- orthorhombic CaAu2 (No. 74): r²SCAN (remark: not checked against measurements) ballistic-limit conductance per cross-sectional area, current crossing the (111) plane 0.505 ×10¹⁵ S/m², average Sharvin conductance per unit area over all plane orientations 0.476 ×10¹⁵ S/m²